DFT results

- YPd4Sn3 (No. 6): r2SCAN number of electrons in occupied 5p states per Sn atom 2.6, barycentre of the filled part of the Sn 5p band referenced to the Fermi energy -3.41 eV
- Y6Al2Sb (Immm): r2SCAN number of electrons in occupied 4d states per Y atom 2.0, barycentre of the filled part of the Y 4d band referenced to the Fermi energy -1.33 eV, number of electrons in occupied 3p states per Al atom 2.5, barycentre of the filled part of the Al 3p band referenced to the Fermi energy -1.68 eV, number of electrons in occupied 5s states per Sb atom 1.5, barycentre of the filled part of the Sb 5s band referenced to the Fermi energy -9.84 eV
- calcium magnesium disilicate (CaMgSi2O6) (No. 15): r2SCAN number of electrons in occupied 3p states per Si atom 0.9, normalized first moment of the occupied Si 3p projected density of states about the VBM -3.90 eV, number of electrons in occupied 2p states per O atom 5.3, normalized first moment of the occupied O 2p projected density of states about the VBM -2.10 eV
- tetragonal strontium nickel molybdate: r2SCAN+U number of electrons in occupied 3d states per Ni atom 8.2, normalized first moment of the occupied Ni 3d projected density of states about the VBM -2.45 eV, number of electrons in occupied 4d states per Mo atom 3.3, normalized first moment of the occupied Mo 4d projected density of states about the VBM -4.48 eV, number of electrons in occupied 2p states per O atom 5.1, normalized first moment of the occupied O 2p projected density of states about the VBM -2.40 eV
- VPd9In2 (No. 123): r2SCAN number of electrons in occupied 5p states per In atom 1.9, barycentre of the filled part of the In 5p band referenced to the Fermi energy -3.69 eV
- MnVAsO6 (No. 163): r2SCAN+U number of electrons in occupied 4p states per As atom 1.1, normalized first moment of the occupied As 4p projected density of states about the VBM -6.76 eV, number of electrons in occupied 2p states per O atom 4.9, normalized first moment of the occupied O 2p projected density of states about the VBM -3.95 eV
- Y2Zn2In (No. 65): r2SCAN number of electrons in occupied 5p states per In atom 2.6, barycentre of the filled part of the In 5p band referenced to the Fermi energy -2.01 eV
- Ca5Ag (No. 12): r2SCAN number of electrons in occupied 4d states per Ag atom 9.9, barycentre of the filled part of the Ag 4d band referenced to the Fermi energy -4.94 eV
- Ca2Au2Pb (P4/mbm): r2SCAN number of electrons in occupied 5d states per Au atom 9.8, barycentre of the filled part of the Au 5d band referenced to the Fermi energy -4.69 eV, number of electrons in occupied 6s states per Pb atom 1.8, barycentre of the filled part of the Pb 6s band referenced to the Fermi energy -8.52 eV, number of electrons in occupied 6p states per Pb atom 3.4, barycentre of the filled part of the Pb 6p band referenced to the Fermi energy -2.05 eV
- BaGeF (R-3m): r2SCAN number of electrons in occupied 5p states per Ba atom 5.9, barycentre of the filled part of the Ba 5p band referenced to the Fermi energy -13.80 eV, number of electrons in occupied 4s states per Ge atom 1.5, barycentre of the filled part of the Ge 4s band referenced to the Fermi energy -8.26 eV, number of electrons in occupied 4p states per Ge atom 3.0, barycentre of the filled part of the Ge 4p band referenced to the Fermi energy -2.44 eV
- Nb2Cr (No. 139): r2SCAN number of electrons in occupied 4d states per Nb atom 4.2, barycentre of the filled part of the Nb 4d band referenced to the Fermi energy -1.98 eV, number of electrons in occupied 3d states per Cr atom 5.2, barycentre of the filled part of the Cr 3d band referenced to the Fermi energy -1.47 eV
- YMnCoP2 (I-4m2): r2SCAN number of electrons in occupied 4d states per Y atom 2.3, number of electrons in occupied 3d states per Mn atom 6.2, barycentre of the filled part of the Mn 3d band referenced to the Fermi energy -1.99 eV, number of electrons in occupied 3d states per Co atom 8.0, barycentre of the filled part of the Co 3d band referenced to the Fermi energy -2.40 eV, number of electrons in occupied 3p states per P atom 3.6
- C30H36Cl4Mn2N6 (No. 2): r2SCAN+rVV10 number of electrons in occupied 2p states per C atom 2.7, normalized first moment of the occupied C 2p projected density of states about the VBM -5.97 eV, number of electrons in occupied 3p states per Cl atom 5.7, normalized first moment of the occupied Cl 3p projected density of states about the VBM -2.62 eV
- BaCuTeF (P4/nmm): r2SCAN number of electrons in occupied 5p states per Ba atom 6.0, normalized first moment of the occupied Ba 5p projected density of states about the VBM -13.49 eV, number of electrons in occupied 3d states per Cu atom 9.9, normalized first moment of the occupied Cu 3d projected density of states about the VBM -2.22 eV, number of electrons in occupied 5s states per Te atom 1.8, normalized first moment of the occupied Te 5s projected density of states about the VBM -11.46 eV
- RbTiSnCl6 (C2): r2SCAN+U+rVV10 number of electrons in occupied 5p states per Sn atom 1.3, number of electrons in occupied 3p states per Cl atom 5.5, normalized first moment of the occupied Cl 3p projected density of states about the VBM -3.09 eV
- Ru6Ga5Sb (No. 71): r2SCAN number of electrons in occupied 4d states per Ru atom 7.5, barycentre of the filled part of the Ru 4d band referenced to the Fermi energy -2.11 eV, number of electrons in occupied 4s states per Ga atom 1.0, barycentre of the filled part of the Ga 4s band referenced to the Fermi energy -7.48 eV, number of electrons in occupied 4p states per Ga atom 2.0, barycentre of the filled part of the Ga 4p band referenced to the Fermi energy -4.04 eV
- TaNb2WTe8 (Imm2): r2SCAN+rVV10 number of electrons in occupied 5d states per Ta atom 4.1, barycentre of the filled part of the Ta 5d band referenced to the Fermi energy -2.41 eV, number of electrons in occupied 4d states per Nb atom 4.3, barycentre of the filled part of the Nb 4d band referenced to the Fermi energy -2.34 eV, number of electrons in occupied 5d states per W atom 5.1, barycentre of the filled part of the W 5d band referenced to the Fermi energy -2.45 eV
- CaCu2Zn5 (No. 71): r2SCAN number of electrons in occupied 3d states per Cu atom 9.8, barycentre of the filled part of the Cu 3d band referenced to the Fermi energy -3.34 eV, number of electrons in occupied 3d states per Zn atom 10, barycentre of the filled part of the Zn 3d band referenced to the Fermi energy -7.45 eV
- BiMgTaO5 (No. 14): r2SCAN number of electrons in occupied 2p states per O atom 5.0, normalized first moment of the occupied O 2p projected density of states about the VBM -2.28 eV
- C18H20N8O2Pd (P-1): r2SCAN+rVV10 number of electrons in occupied 4d states per Pd atom 8.8, normalized first moment of the occupied Pd 4d projected density of states about the VBM -2.17 eV, number of electrons in occupied 2p states per C atom 2.6, normalized first moment of the occupied C 2p projected density of states about the VBM -4.76 eV, number of electrons in occupied 2p states per O atom 4.7, normalized first moment of the occupied O 2p projected density of states about the VBM -3.61 eV
- SrMg2Pt (No. 63): r2SCAN number of electrons in occupied 5d states per Pt atom 9.6, barycentre of the filled part of the Pt 5d band referenced to the Fermi energy -3.21 eV
- Hf5Te4 (No. 87): r2SCAN number of electrons in occupied 5d states per Hf atom 3.3, barycentre of the filled part of the Hf 5d band referenced to the Fermi energy -2.19 eV, number of electrons in occupied 5s states per Te atom 1.7, barycentre of the filled part of the Te 5s band referenced to the Fermi energy -12.56 eV, number of electrons in occupied 5p states per Te atom 4.2, barycentre of the filled part of the Te 5p band referenced to the Fermi energy -4.31 eV
- Fe2Pt5Al (No. 55): r2SCAN number of electrons in occupied 3d states per Fe atom 6.4, barycentre of the filled part of the Fe 3d band referenced to the Fermi energy -4.16 eV, number of electrons in occupied 5d states per Pt atom 9.1, barycentre of the filled part of the Pt 5d band referenced to the Fermi energy -3.96 eV, number of electrons in occupied 3p states per Al atom 2.4, barycentre of the filled part of the Al 3p band referenced to the Fermi energy -4.95 eV
- Zr2Cu2SnSiAs2 (No. 115): r2SCAN number of electrons in occupied 4p states per As atom 4.0, barycentre of the filled part of the As 4p band referenced to the Fermi energy -4.37 eV